TbH₂Br (space group R3̄m, #166) by DFT-HSE06 (remark: 4f levels left out) → theoretical band gap 2.39 eV
Mn₂SnF₈ (space group C2/m, #12) by DFT-HSE06 → theoretical band gap 3.99 eV
Ca₈SbAs₅ (space group I4̄, #82) by r2SCAN+rVV10 → theoretical band gap 0.00 eV
ErTmAg₂S₄ (space group P2/m, #10) by DFT-HSE06 (remark: 4f levels left out) → theoretical band gap 3.03 eV